Calculated properties

| Crystal | Case | Functional | Remark | ΔΔE_ads vs. clean surface (positive = weaker binding) [eV] |
|---|---|---|---|---|
| CH<sub>2</sub> on acac-precovered Mo(110) (2.3 acac/nm²) | 1.75 nm² cell, acac: acetylacetonate | r2SCAN+rVV10//rev-vdW-DF2 | the same calculation in rev-vdW-DF2 missed its lab check on clean surfaces; the layer rearranges into a lower form than its reference; the clean surface's cell may differ in width | 0.19 |